Within SevenNet-0 (machine-learned potential), PbBi2SrO6 [R3] (remark: without LO-TO splitting) is found to have a maximum zone-center phonon frequency (no LO-TO splitting) of 467 cm-1. Within LDA, RuHfBr6 [P-31m] (remark: without LO-TO splitting) is found to have a maximum zone-center phonon frequency (no LO-TO splitting) of 264 cm-1. GaIn3Mg2O8 [R-3m] was studied in SevenNet-0 (machine-learned potential) (remark: without LO-TO splitting), where its maximum zone-center phonon frequency (no LO-TO splitting) equals 586 cm-1. Within MACE-MPA-0 (machine-learned potential), IrFePt6 [P-3m1] (remark: without LO-TO splitting) is found to have a maximum zone-center phonon frequency (no LO-TO splitting) of 187 cm-1.